| Crystal | System | Method | Remark | Overall energy barrier, desorption included (largest energy rise from any state to any later state) [eV] |
|---|---|---|---|---|
| amorphous-state HfOF2 | ligand transfer F* + SiCl2(CH3)2 → Cl* + SiFCl(CH3)2, which hands Cl to a top Hf atom (originally bonded to 6 F), A = 1.39 nm² per surface cell | RPBE//r2SCAN+rVV10 | r2SCAN+rVV10 missed its lab check on barriers; a more strongly bound state lies off this path; one site of one small amorphous model; the barrier may be largely the molecule's release from another site | 1.03 |